Calculated properties

* surface-chlorinated (-111)-oriented monoclinic HfO₂ carrying 2.3 terminally bound and 6.9 bridge-bonded Cl per nm², reaction Mo(CO)6 → Mo(CO)5* + CO, 1.31 nm² supercell, gas pressure 10 Pa: transition-state theory on HSE06-D3(BJ)//r2SCAN+rVV10 (remark: r2SCAN+rVV10 missed its lab check on sticking probabilities; includes the strain of a crowded layer) common logarithm of the net per-site reaction rate in s⁻¹ at 150 °C, competition from other reactions ignored -9.2, common logarithm of the net per-site reaction rate in s⁻¹ at 250 °C, competition from other reactions ignored -7.3, common logarithm of the net per-site reaction rate in s⁻¹ at 350 °C, competition from other reactions ignored -5.9, common logarithm of the net per-site reaction rate in s⁻¹ at 450 °C, competition from other reactions ignored -4.9